Calculated properties

Mo(110), with half a layer of O in threefold hollows (2×1), surface Mo atom (bonded to O and 10 Mo, and to O and Ru of the adsorbate; 1.1 Å below the adsorbate-free surface's top heavy atom) beside reacted RuO4 (split into O3Ru (on Mo) and O (on Mo)), coverage 0.89 per nm² by r2SCAN on r2SCAN+rVV10 geometries (remark: other products may be lower) => Bader effective charge of molybdenum in the ground state 0.72 e, Q_Bader of Mo (final state, incl. core-hole charge) 0.26 e